Simulation summary

Compound & Symmetry & System & Functional & Remark & Result \\
\hline
W$_{2}$SiGe$_{3}$ & C2, #5 & - & DFT (LDA) & doubtful: it includes the strain energy of another functional's geometry & formation enthalpy 0.02 eV per atom \\
In$_{2}$Ga$_{2}$PSbAsN & Pm, #6 & - & DFT-PBEsol & - & incompressibility 68 GPa \\
CaPdGa$_{2}$Si & Imm2, #44 & - & PET-OMat-S (machine-learned potential) & - & lowest zone-centre optic mode frequency (negative when imaginary) 59.80 cm-1 \\
B2CS & I-42d & - & DFT-PBEsol & doubtful & total (electronic + ionic) dielectric constant 9.3 \\
LiLu$_{2}$TaO$_{6}$ & P2$_{1}$/c, #14 & in the unit cell of LiLa$_{2}$TaO$_{6}$ & DFT-r2SCAN & without LO-TO splitting & top zone-centre optical mode 718 cm-1 \\
ScVO$_{4}$ & Cmcm, #63 & - & DFT-r2SCAN & - & formation enthalpy -3.13 eV per atom \\
Sn$_{4}$ZnSe$_{5}$ & I4, #79 & - & PET-OMAD-S (machine-learned potential) & - & lowest zone-centre optic mode frequency (negative when imaginary) 14.51 cm-1 \\
Ba$_{4}$SnSiO$_{8}$ & Pm, #6 & - & DFT-PBEsol & - & harmonic average of the effective mass of holes over crystal directions 4.260 m_e \\
Li2InScSe3S & P1 & - & DFT-HSE06 & - & computed minimum direct band gap 3.522 eV \\
Sc$_{3}$In$_{3}$Al$_{2}$N$_{8}$ & P2/m, #10 & -2% uniaxial deformation along [010] & DFT-PBEsol & - & total (electronic + ionic) dielectric constant 57.3 \\
Ca$_{3}$SnSe$_{4}$ & Cmmm, #65 & - & optB88-vdW & - & formation enthalpy -1.83 eV per atom \\
alpha-Bi$_{2}$SeO$_{5}$ & - & - & HSE12+SOC & - & computed electronic band gap 4.06 eV \\
Cs3RbAu2P2 & Pm & - & DFT-HSE06 & - & computed electronic band gap 1.38 eV \\
TaSn2 & I4/mcm & - & r2SCAN-L & - & DOS near E$_{F}$ (about ±0.4 eV) 0.562 states/eV per atom \\
CdZn$_{3}$GeO$_{6}$ & R3m, #160 & - & SevenNet-0+D3(BJ) (machine-learned potential) & - & cell volume per atom 12.1 Å^3/atom \\
CaRu$_{2}$GeAs & I4mm, #107 & (100) biaxial strain, ε = -0.5% & DFT-HSE06 & - & computed electronic band gap 0.00 eV \\
Li$_{3}$Cr$_{2}$MoO$_{6}$ & C2/m, #12 & - & optB86b-vdW & doubtful: it includes the strain energy of another functional's geometry & formation enthalpy -2.13 eV per atom \\
MgCd$_{2}$ZnO$_{4}$ & R3m, #160 & - & DFT-r2SCAN & - & formation enthalpy -1.65 eV per atom \\
Sn2Pb9Si & P3m1 & - & DFT-PBEsol & - & DOS near E$_{F}$ (about ±0.4 eV) 0.256 states/eV per atom; Voigt–Reuss–Hill shear modulus 11.49 GPa; E$_{VRH}$ 30.91 GPa; elastic stiffness constant C$_{11}$ 50.36 GPa; elastic stiffness constant C$_{12}$ 29.03 GPa; elastic stiffness constant C$_{13}$ 20.94 GPa \\
TiNbWCu & Pmmm, #47 & - & TM & - & cell volume per atom 15.4 Å^3/atom \\
LaYTl2Te2S2 & P2/m & - & r2SCAN+SOC & - & computed electronic band gap 0.73 eV \\
Y$_{2}$Cl$_{2}$I$_{3}$Br & P1, #1 & - & HSE06+D3(BJ) & - & lowest zone-centre optic mode frequency (negative when imaginary) 39.08 cm-1 \\
Sn5Ge4Si3 & P3m1 & - & GFN1-xTB (tight binding) & - & elastic stiffness constant C$_{44}$ 17.04 GPa; isotropic Poisson ratio (VRH) 0.358; theoretical Vickers hardness (H$_{v}$, empirical model) 2.756 GPa; polycrystalline P-wave velocity 4.098 km s⁻¹; polycrystalline transverse sound velocity 1.925 km s⁻¹; elastic-constant Debye temperature T$_{D}$ 214.5 K \\
AgCuZnPbTe$_{4}$ & I-4, #82 & - & DFT-PBEsol & - & elastic stiffness constant C$_{33}$ 57.62 GPa; elastic stiffness constant C$_{44}$ 20.24 GPa; isotropic Poisson ratio (VRH) 0.363; polycrystalline P-wave velocity 3.192 km s⁻¹; polycrystalline transverse sound velocity 1.482 km s⁻¹; elastic-constant Debye temperature T$_{D}$ 159.4 K \\
SrNiAgZn & R3m, #160 & - & r2SCAN+rVV10 & - & formation enthalpy -0.12 eV per atom \\
orthorhombic BaPbO$_{3}$ & - & - & HSEsol & - & computed electronic band gap 0.62 eV \\
Ti$_{3}$TaNb$_{2}$Mo$_{3}$Al$_{3}$ & Cmm2, #35 & - & GAM & - & DOS near E$_{F}$ (about ±0.4 eV) 0.589 states/eV per atom; mixing enthalpy with respect to P4mm TiNbMoAl and P4mm TiTaMoAl 0.237 meV/atom \\
Fe$_{3}$Al$_{2}$Ge & P-3m1, #164 & - & DFT-PBEsol & - & net spin moment 0.16 μB per atom \\
LaCoAl$_{5}$ & P4/mmm, #123 & - & optB88-vdW & - & lowest zone-centre optic mode frequency (negative when imaginary) 94.70 cm-1 \\
Hf$_{2}$VS$_{3}$Te$_{3}$ & P3m1, #156 & - & rVV10 & - & incompressibility 32 GPa \\
NaLiCl2 & Amm2 & - & LDA (VWN) & doubtful: it includes the strain energy of another functional's geometry & mixing enthalpy with respect to P63/mmc LiCl and P63/mmc NaCl 45.42 meV/atom \\
Ge$_{2}$TeSe$_{4}$S$_{2}$ & C2, #5 & - & rVV10 & - & formation enthalpy -0.08 eV per atom \\